1. monoclinic Co2SiP4O14 in C2/c, monoclinic: r²SCAN+U average Bader volume per Co atom 9.5 Å3, average Bader volume per Si atom 2.7 Å3, average Bader volume per P atom 2.8 Å3, average Bader volume per O atom 15.4 Å3